Simulation summary

We ran DFT (r2SCAN) on monoclinic Sr3CaSc3In4GaO16 (space group Pm) and found that its static permittivity behind the polarons is 17.7 and its saturation velocity by the textbook estimate is 1.36 10⁵ m/s.